Simulation summary

| Compound | Case | Functional | Remark | Result |
|---|---|---|---|---|
| near-interface V_O, SiO2 on Si-strained Si0.75Ge0.25(110) | interface 2, depth 5.5 Å into a-SiO2, 2 silicon neighbors | TASK | one site in one model; shallow levels aren't counted | stable charge state for E_F from E_V to E_C in Si0.75Ge0.25 0.00 e |
| an O vacancy in amorphous InGaZnO4 (cooled at 270 K/ps) | mean over samples, Fermi level at the conduction band minimum, against ½O2 | DD-PBE0 | a learned potential made the glass; not checked against measurements | min. E_f over sites (charge state +2) 2.97 eV; min. E_f over sites (charge state 0) 2.41 eV |
| gas-phase ion-pair dissociation e⁻ + C2F5Br → C2F5⁺ + Br⁻ + e⁻ | parent molecule: bromopentafluoroethane | PBE0-D3(BJ)//ωB97X-D3(BJ) | not checked against measurements | minimum energy thermochemically required for the reaction at 0 K 8.86 eV |
| clean TiN(100) | surface N atom (bonded to 5 Ti, and to Si of the adsorbate; level with the adsorbate-free surface's top heavy atom) beside intact adsorbed SiF4, adsorbed at an areal density of 0.86/nm² | RPBE ΔSCF on r2SCAN+rVV10 geometries | its lab check passed, but had no case like this | binding energy of the N 1s photoemission line (zero at the Fermi level, calibrated using one measured line) 397.49 eV; N 1s CLS relative to the substrate component 0.27 eV |